First-principles data

1. InGaZnO4 in the amorphous phase, O atom (bonded to 1 In and 3 Ga; 3.15 Å from the defect) at an O vacancy holding one H (charge +1; as H on metal; the missing O was bonded to 2 In, 1 Ga and 1 Zn; nearest metals In at 2.0 Å, Zn at 2.1 Å, Ga at 2.2 Å, In at 2.8 Å and Zn at 3.2 Å): r²SCAN (remark: such values missed their lab check; a learned potential made the glass) ¹⁷O quadrupole coupling C_Q (eQV_zz/h) -2.78 MHz, EFG asymmetry parameter η 0.81